Computed values

Crystal & Case & Functional & Remark & Result \\
\hline
gas-phase reaction TaF4Cl → TaF3Cl + F & - & ωB97M-V//PBE0-D3(BJ) & - & bond dissociation enthalpy at 298 K 562.1 kJ/mol; Gibbs energy of reaction at 298 K and 1 bar 517 kJ/mol; Gibbs energy of reaction at 500 K and 1 bar 485 kJ/mol; Gibbs energy of reaction at 700 K and 1 bar 454 kJ/mol \\
clean Mo(110) surface & reaction Mo(NtBu)2(NMe2)2 → Mo(NtBu)2(NMe2)* + NMe2* (Mo(NtBu)2(NMe2)2 = bis(tert-butylimido)bis(dimethylamido)molybdenum) at a full inhibitor layer of acetylacetone (enol) (bound by Hacac → C5H7O2* + ½ H2; 3.3 per nm²), less one molecule per cell,, 1.54 nm² cell, gas at 10 Pa & transition-state theory on optB88-vdW//r²SCAN+rVV10 & not checked against measurements; a product has no bond to the surface, and might desorb; with estimated vibrations & log10 of the reverse rate constant in s⁻¹ (250 °C) 0.1 \\
neutral He atom interacting with a neutral Xe atom in vacuum & lowest electronic state found & scalar-relativistic r²SCAN & - & highest occupied orbital energy (0.1 Å apart) -2.87 eV; highest occupied orbital energy (0.125 Å apart) -2.01 eV; highest occupied orbital energy (0.15 Å apart) -2.17 eV; highest occupied orbital energy (0.2 Å apart) -2.14 eV; highest occupied orbital energy (0.25 Å apart) -2.72 eV; highest occupied orbital energy (0.3 Å apart) -2.69 eV \\
a 3-atom Ni cluster on bare tetragonal W2N(001), of the β-Mo2N type & lowest form found, unreacted with the surface & r²SCAN+rVV10 & this method missed its lab check; rests on an intact structure that is metastable against reacting with the surface; the slab's magnetism may be an artefact; the surface is metastable, as it has a lower form & binding energy per atom against isolated adatoms (positive if bound) 0.07 eV; energy to detach one atom as an isolated adatom 0.55 eV; energy per atom relative to the bulk metal 0.29 eV; binding energy per atom against free atoms (positive if bound) 4.56 eV \\
am-Al$_2$O$_3$ with a surface OH concentration of 7.2 per nm² & F atom (bonded to C, and to Al of the surface) of intact adsorbed CH2F2, coverage 0.90 per nm² & r²SCAN ΔSCF on r²SCAN+rVV10 geometries & not checked against measurements; one small patch, and a learned potential made the glass; the surface is metastable, as it has a lower form & core-level F 1s binding-energy shift (relative to F bonded to C in gaseous CH2F2) -0.15 eV; initial-state part of the F 1s shift (relative to F bonded to C in gaseous CH2F2) 1.33 eV; final-state (screening) part of the F 1s shift (relative to F bonded to C in gaseous CH2F2) -1.48 eV \\
the gas-phase reaction Al(acac)3 + H2O → Al(OH)(acac)2 + Hacac & acac: acetylacetonato & ωB97M(2)//PBE0-D3(BJ) & not checked against measurements & reaction enthalpy at 298 K 82.2 kJ/mol \\
gaseous SnMe2(O2CH) & name: (formato)dimethyltin & ωB97M-V//ωB97X-D3(BJ) & not checked against measurements & adiabatic ionization energy 6.13 eV \\
reaction Rh(acac)(CO)2* → Rh(CO)2* + acac* on Rh(111) precovered with 5.7 NH per nm² & 1.57 nm² cell, acac: acetylacetonate & rev-vdW-DF2 & DFT didn't follow the whole path & Rh-O distance in the transition state (breaking bond) 2.67 Å; magnitude of the transition state's imaginary frequency (rigid slab) 88 cm-1; net Bader charge on the adsorbate in the transition state -0.90 e; zero-point correction to the forward barrier -0.08 eV \\